Simulation summary

zinc-blende InAs, Ge$_\text{In}$, net charge +1 e / DFT-r2SCAN / off-center displacement of Ge 0.00 Å
c-In$_2$O$_3$, Ge$_\text{In}$, indium site of S$_6$ point symmetry, defect with charge +1 e / DFT-r2SCAN / off-center displacement of Ge 0.00 Å
ZnInGaO4 [R3m], Ge on Zn's site, ordered model, charge +2 / DFT-r2SCAN / off-center displacement of Ge 0.02 Å
4H-SiC, Ge$_\text{C}$, 4H, C(h) site, charge state +2, 2 unpaired electrons / DFT-r2SCAN (remark: rough, as its electronic state depends on the k-points) / off-center displacement of Ge 0.05 Å